Simulation summary

- CoPt$_2$Cu(11$\bar{2}$0) surface (space group R3m), 5.3 Å film: EAM (force field) surface energy σ 2.37 J/m2
- SrLa$_2$Ag(1 1 0) surface (space group P4mm), 5.3 Å film: PBEsol DOS within ~0.2 eV of E$_F$ 1.225 states/eV per atom